* MgB$_{12}$ (magnesium dodecaboride) [#225], (311) surface plane: r²SCAN (remark: perhaps lowered by a distortion) surface energy γ 2.56 J/m^2
* Cu$_{2}$ZnSiTeSe$_{3}$ [#8]: r2SCAN+rVV10 formation energy from the elements -0.39 eV per atom